At the LAK on r2SCAN geometries level, a Ga atom (neighbours O at 1.88, 1.90 and 1.92 Å; nearest metal Ga at 2.81 Å; 1.78 Å from the defect) with the most spin in its sphere at an O vacancy holding two H (charge +1; as H2; the missing O was bonded to 1 Ga and 2 Zn; nearest metals Ga at 1.8 Å, Zn at 2.6 Å, Zn at 2.8 Å, In at 3.1 Å and Ga at 3.7 Å) in amorphous InGaZnO4 of low density (4.75 g/cm³) (remark: a learned potential made the glass; the structure isn't a minimum in HSE06; this form is never the stable one in HSE06) shows a s-like net spin within the atom's PAW radius of 0.152 electrons, a spin-up minus spin-down p occupancy of the atom's PAW sphere of 0.111 electrons and a d-orbital spin population in the atom's PAW sphere of 0.004 electrons. According to HSE06 on r2SCAN geometries, an H atom (neighbours Zn at 1.81 Å (which has 5 O), Zn at 1.83 Å (4 O); nearest O at 2.18 and 2.52 Å) with the most spin in its sphere at interstitial H (charge 0; as H on metal; nearest metals Zn at 1.8 Å, Zn at 1.8 Å, Ga at 2.9 Å, Ga at 2.9 Å and Zn at 3.2 Å) in a-InGaZnO (In:Ga:Zn = 1:3:6) (remark: a learned potential made the glass; the structure isn't a minimum in HSE06; this form is never the stable one in HSE06) has a s-like net spin within the atom's PAW radius of 0.235 electrons. According to r2SCAN, a Zn atom (neighbours O at 1.89, 1.95 and 2.01 Å; nearest metal Ga at 2.62 Å; 2.51 Å from the defect) at an O vacancy holding one H (charge 0; as H on metal; the missing O was bonded to 2 Ga and 1 Zn; nearest metals Ga at 1.6 Å, Ga at 1.9 Å, Zn at 2.5 Å, Zn at 3.0 Å and Zn at 3.3 Å) in amorphous gallium-zinc oxide (1:1 Ga:Zn) (remark: a learned potential made the glass; this form is never the stable one in HSE06) has a s-like net spin within the atom's PAW radius of 0.025 electrons, a spin-up minus spin-down p occupancy of the atom's PAW sphere of 0.049 electrons and a d-orbital spin population in the atom's PAW sphere of 0.023 electrons. According to r2SCAN, an O atom (neighbours Zn at 1.87 Å (which has 4 O), In at 2.12 Å (5 O), In at 2.15 Å (6 O), Zn at 2.23 Å (5 O); 2.39 Å from the defect) at interstitial H (charge 0; as H on metal; nearest metals Zn at 1.8 Å, Ga at 2.7 Å, Zn at 2.9 Å, In at 2.9 Å and In at 3.2 Å) in a-InGaZnO (In:Ga:Zn = 1:1:2) (remark: a learned potential made the glass; the structure isn't a minimum in HSE06; this form is never the stable one in HSE06) has a s-like net spin within the atom's PAW radius of 0.006 electrons and a spin-up minus spin-down p occupancy of the atom's PAW sphere of 0.068 electrons. At the LAK on r2SCAN geometries level, a Ga atom (neighbours O at 1.83, 1.89, 1.91 and 1.96 Å; nearest metal Ga at 3.00 Å; 1.88 Å from the defect) at an O vacancy (charge +1; the missing O was bonded to 3 Ga; nearest metals Ga at 1.6 Å, Ga at 1.9 Å, Ga at 2.3 Å, Ga at 3.0 Å and Ga at 3.7 Å) in amorphous Ga2O3 (remark: a learned potential made the glass; this form is never the stable one in HSE06) shows a s-like net spin within the atom's PAW radius of 0.017 electrons, a spin-up minus spin-down p occupancy of the atom's PAW sphere of 0.021 electrons and a d-orbital spin population in the atom's PAW sphere of 0.011 electrons. According to HSE06 on r2SCAN geometries, an O atom (neighbours Ga at 1.82 Å (which has 5 O), Ga at 1.85 Å (4 O), Zn at 2.14 Å (4 O); 1.62 Å from the defect) at an O vacancy holding one H (charge 0; as H on metal; the missing O was bonded to 2 Ga and 2 Zn; nearest metals Zn at 1.8 Å, Ga at 1.9 Å, Zn at 2.2 Å, Ga at 2.3 Å and Ga at 3.2 Å) in amorphous gallium-zinc oxide (5:1 Ga:Zn) (remark: a learned potential made the glass; this form is never the stable one in HSE06) has a s-like net spin within the atom's PAW radius of 0.005 electrons and a spin-up minus spin-down p occupancy of the atom's PAW sphere of 0.101 electrons. According to LAK on r2SCAN geometries, an In atom (neighbours O at 2.10, 2.12, 2.17, 2.19 and 2.25 Å; nearest metal In at 3.24 Å; 2.22 Å from the defect) at an O vacancy (charge +1; the missing O was bonded to 2 In, 1 Ga and 1 Zn; nearest metals Zn at 1.9 Å, In at 2.2 Å, Ga at 2.4 Å, In at 2.6 Å and Zn at 3.1 Å) in a-InGaZnO (In:Ga:Zn = 2:1:2) (remark: a learned potential made the glass; it may ionize in a larger cell; this form is never the stable one in HSE06) has a s-like net spin within the atom's PAW radius of 0.016 electrons, a spin-up minus spin-down p occupancy of the atom's PAW sphere of 0.006 electrons and a d-orbital spin population in the atom's PAW sphere of 0.005 electrons. According to r2SCAN, a Ga atom (neighbours O at 1.85, 1.94, 1.97, 1.99 and 2.04 Å; nearest metal Ga at 2.84 Å; 4.25 Å from the defect) at an O vacancy holding one H (charge 0; as H on metal; the missing O was bonded to 3 In and 1 Ga; nearest metals Zn at 1.7 Å, Ga at 1.8 Å, In at 2.5 Å, Zn at 2.9 Å and Zn at 3.5 Å) in a-InGaZnO (In:Ga:Zn = 3:1:2) (remark: a learned potential made the glass; this form is never the stable one in HSE06) has a s-like net spin within the atom's PAW radius of 0.003 electrons, a spin-up minus spin-down p occupancy of the atom's PAW sphere of 0.002 electrons and a d-orbital spin population in the atom's PAW sphere of 0.000 electrons. At the LAK on r2SCAN geometries level, an O atom (neighbours Ga at 1.85 Å (which has 4 O), Zn at 2.05 Å (5 O), In at 2.24 Å (6 O); 3.04 Å from the defect) at an O vacancy (charge +1; the missing O was bonded to 1 In and 2 Ga; nearest metals Ga at 1.7 Å, In at 2.1 Å, Ga at 2.3 Å, Ga at 3.2 Å and Ga at 3.7 Å) in a-InGaZnO (In:Ga:Zn = 2:3:1) (remark: a learned potential made the glass; this form is never the stable one in HSE06) shows a s-like net spin within the atom's PAW radius of 0.006 electrons and a spin-up minus spin-down p occupancy of the atom's PAW sphere of 0.049 electrons. At the r2SCAN level, a Zn atom (neighbours O at 1.90, 1.96, 2.02, 2.10 and 2.13 Å; nearest metal Ga at 2.73 Å; 3.67 Å from the defect) at interstitial H (charge 0; as H on metal; nearest metals Zn at 1.6 Å, In at 2.2 Å, Ga at 2.5 Å, Ga at 3.1 Å and Ga at 3.2 Å) in a-InGaZnO (In:Ga:Zn = 1:3:2) (remark: a learned potential made the glass; the structure isn't a minimum in HSE06; this form is never the stable one in HSE06) shows a s-like net spin within the atom's PAW radius of -0.007 electrons, a spin-up minus spin-down p occupancy of the atom's PAW sphere of 0.000 electrons and a d-orbital spin population in the atom's PAW sphere of 0.071 electrons. At the HSE06 on r2SCAN geometries level, an In atom (neighbours O at 2.15, 2.16, 2.19, 2.22 and 2.25 Å; nearest metal Ga at 3.20 Å; 4.97 Å from the defect) at an O vacancy (charge +1; the missing O was bonded to 2 In and 1 Ga; nearest metals In at 1.9 Å, In at 2.0 Å, Ga at 2.3 Å, Ga at 3.6 Å and Ga at 3.6 Å) in amorphous indium-gallium oxide (1:1 In:Ga) (remark: a learned potential made the glass; this form is never the stable one in HSE06) shows a s-like net spin within the atom's PAW radius of 0.003 electrons, a spin-up minus spin-down p occupancy of the atom's PAW sphere of 0.001 electrons and a d-orbital spin population in the atom's PAW sphere of 0.000 electrons. At the r2SCAN level, a Ga atom (neighbours O at 1.79, 1.84 and 1.85 Å; nearest metal Zn at 2.94 Å; 1.78 Å from the defect) with the most spin in its sphere at an O vacancy (charge +1; the missing O was bonded to 1 Ga and 2 Zn; nearest metals Ga at 1.8 Å, Zn at 1.9 Å, Zn at 2.0 Å, Zn at 3.2 Å and Ga at 3.2 Å) in amorphous Ga-Zn oxide (Ga:Zn = 1:5) (remark: a learned potential made the glass; this form is never the stable one in HSE06) shows a s-like net spin within the atom's PAW radius of 0.028 electrons, a spin-up minus spin-down p occupancy of the atom's PAW sphere of 0.053 electrons and a d-orbital spin population in the atom's PAW sphere of 0.015 electrons. According to r2SCAN, an In atom (neighbours O at 2.09, 2.15, 2.20, 2.25, 2.33 and 2.35 Å; nearest metal Zn at 3.20 Å; 3.96 Å from the defect) at interstitial H (charge 0; as H on metal; nearest metals Zn at 1.8 Å, Zn at 2.0 Å, In at 2.2 Å, Zn at 3.1 Å and Zn at 3.1 Å) in amorphous indium-zinc oxide (1:2 In:Zn) (remark: a learned potential made the glass; the structure isn't a minimum in HSE06; this form is never the stable one in HSE06) has a s-like net spin within the atom's PAW radius of -0.001 electrons, a spin-up minus spin-down p occupancy of the atom's PAW sphere of -0.001 electrons and a d-orbital spin population in the atom's PAW sphere of 0.001 electrons. At the r2SCAN level, an In atom (neighbours O at 2.08, 2.12, 2.13 and 2.22 Å; nearest metal Ga at 2.95 Å; 5.17 Å from the defect) at an O vacancy (charge +1; the missing O was bonded to 1 In, 1 Ga and 1 Zn; nearest metals Zn at 2.1 Å, In at 2.4 Å, Ga at 2.4 Å, Ga at 2.6 Å and Zn at 3.2 Å) in a-InGaZnO (In:Ga:Zn = 3:2:1) (remark: a learned potential made the glass; this form is never the stable one in HSE06) shows a s-like net spin within the atom's PAW radius of 0.040 electrons, a spin-up minus spin-down p occupancy of the atom's PAW sphere of 0.046 electrons and a d-orbital spin population in the atom's PAW sphere of 0.015 electrons.